Calculated properties

We ran DFT-PBEsol on MoMgN2 in P63/mmc, No. 194 and found that its shear modulus G is 197 GPa and its tensile modulus is 473 GPa.
When InPd5As in P4/mmm, No. 123 is calculated with DFT-PBEsol, the shear modulus G is 64 GPa and the tensile modulus is 171 GPa.
When Sn4Ag4Nd3 in Immm, No. 71 is calculated with DFT-r2SCAN, the shear modulus G is 43 GPa and the tensile modulus is 108 GPa.
We ran DFT-r2SCAN on HfTa5C6 in C2/m and found that its shear modulus G is 227 GPa and its tensile modulus is 551 GPa.
When RuZr6Sb2 in P-62m, No. 189 is calculated with DFT-r2SCAN, the shear modulus G is 61 GPa and the tensile modulus is 156 GPa.
When MgLaSi in Pnma, No. 62 is calculated with DFT-r2SCAN, the shear modulus G is 36 GPa and the tensile modulus is 89 GPa.
When ordered ZnSe0.5S0.5 in P-4m2, No. 115 is calculated with r2SCAN+D4, the shear modulus G is 33 GPa and the tensile modulus is 86 GPa.
We ran DFT-PBEsol on Ir2Si in Pnma, No. 62 and found that its shear modulus G is 121 GPa and its tensile modulus is 321 GPa.
When MgBi2O4 in C2/m, No. 12 is calculated with r2SCAN+rVV10, the shear modulus G is 38 GPa and the tensile modulus is 97 GPa.
When Ga2Mo2C in P63/mmc, No. 194 is calculated with DFT-PBEsol, the shear modulus G is 92 GPa and the tensile modulus is 233 GPa.
When Zr2BS in P63/mmc is calculated with DFT-r2SCAN, the shear modulus G is 108 GPa and the tensile modulus is 260 GPa.
We ran DFT-r2SCAN on NiSmSi2 in Cmcm, No. 63 and found that its shear modulus G is 74 GPa and its tensile modulus is 187 GPa.
When ZrIr2Si in Pnma, No. 62 is calculated with DFT-r2SCAN, the shear modulus G is 94 GPa and the tensile modulus is 250 GPa.
We ran DFT-r2SCAN on KTc3As2 in C2/m and found that its shear modulus G is 31 GPa and its tensile modulus is 81 GPa.
When AlCuEr2 in P4/mmm, No. 123 is calculated with r2SCAN+rVV10, the shear modulus G is 44 GPa and the tensile modulus is 110 GPa.
We ran DFT-r2SCAN on UGaGe2 in P4/mmm and found that its shear modulus G is 59 GPa and its tensile modulus is 145 GPa.
We ran r2SCAN+rVV10 on RhIn15Se16S8 in P1, No. 1 and found that its shear modulus G is 9 GPa and its tensile modulus is 22 GPa.
We ran DFT-r2SCAN on Ni3BaSi2 in P63/mmc, No. 194 and found that its shear modulus G is 39 GPa and its tensile modulus is 103 GPa.
When Ni6GaTe2 in I4mm is calculated with DFT-r2SCAN, the shear modulus G is 49 GPa and the tensile modulus is 131 GPa.
When Au4Tm in I4/m, No. 87 is calculated with DFT-r2SCAN, the shear modulus G is 35 GPa and the tensile modulus is 98 GPa.
When Ti3Zr4 in P63/m, No. 176 is calculated with DFT-r2SCAN, the shear modulus G is 19 GPa and the tensile modulus is 53 GPa.
When γ-Li3PS4 is calculated with r2SCAN+rVV10, the shear modulus G is 14 GPa and the tensile modulus is 38 GPa. Experimentally, Li3PS4 (amorphous) has a Young's modulus of 23 GPa (75Li2S-25P2S5 glass, approximate, ultrasonic velocities).
We ran DFT-r2SCAN on PtNiLa3 in R3, No. 146 and found that its shear modulus G is 5 GPa and its tensile modulus is 14 GPa.
We ran DFT-r2SCAN on SnGa2MgAs4 in I-42m, No. 121 and found that its shear modulus G is 33 GPa and its tensile modulus is 85 GPa.
We ran r2SCAN+D4 on Sb4SeS2 in R-3m, No. 166 and found that its shear modulus G is 19 GPa and its tensile modulus is 48 GPa.
We ran DFT-r2SCAN on hexagonal Y2O2S in P-3m1, No. 164 and found that its shear modulus G is 71 GPa and its tensile modulus is 179 GPa.
We ran DFT-r2SCAN on Ti6BN3 in P21/m, No. 11 and found that its shear modulus G is 115 GPa and its tensile modulus is 293 GPa.
When Ti3Co4Ga in R-3m is calculated with DFT-r2SCAN, the shear modulus G is 103 GPa and the tensile modulus is 257 GPa.
We ran DFT-r2SCAN on BeY2CaO5 in Pna21, No. 33 and found that its shear modulus G is 88 GPa and its tensile modulus is 223 GPa.
We ran DFT-r2SCAN on Ta4Sr3O12 in Im-3, No. 204 and found that its shear modulus G is 111 GPa and its tensile modulus is 280 GPa.
When KClF4 in I4/mcm is calculated with r2SCAN+rVV10, the shear modulus G is 8 GPa and the tensile modulus is 23 GPa.
We ran r2SCAN+rVV10 on Bi8Al15AgAs8 in C2, No. 5 and found that its shear modulus G is 24 GPa and its tensile modulus is 63 GPa.